Calculated properties

C14H20Cl2N2Na2O7S2 (space group C2) by r2SCAN+rVV10 → electron mass (normal to the bc plane) 3.8 m_e, electron mass (along c) 11 m_e, electron mass (along b) 13 m_e
KPd(SO4)2 (space group C2/m) by r²SCAN → electron mass (along b) 0.82 m_e, electron mass (along a) 5.7 m_e